Simulation summary

With r2SCAN+rVV10 on rescaled rev-vdW-DF2 geometries, we obtain for interstitial boron just below the silicon-terminated (112) surface of tetragonal WSi₂ (B in its lowest-energy position at 2.15–4.3 Å depth, 1.2 atoms nm⁻²) (remark: the same calculation in rev-vdW-DF2 missed its lab check on pure metals) an absorption energy (B taken from gaseous BH3 minus 3/2 H2, negative if exothermic) of -0.11 eV.